Simulation summary

| crystal | symmetry | case | functional | remark | activation energy of diffusion at a fixed vacancy concentration [eV] |
|---|---|---|---|---|---|
| ScAl | Pm-3m, cubic | W diffusing by the vacancy mechanism, substitutional on the Al site, paired with V_Al | r2SCAN | this method missed its lab check; the whole cell distorts, so it may depend on the cell's size; an upper bound | 3.10 |
| VN | P-6m2, hexagonal | Ca diffusing by the vacancy mechanism, on the V sublattice, in a pair with one V vacancy | PBEsol on r2SCAN geometries | the same calculation in r2SCAN missed its lab check; a structure wasn't relaxed in its final electronic state | 1.88 |
| NiSi2 | Fm-3m | Mo migration by the vacancy mechanism, on Ni's site, paired with a vacancy of Ni | PBEsol on r2SCAN geometries | the same calculation in r2SCAN missed its lab check; an upper bound | 2.83 |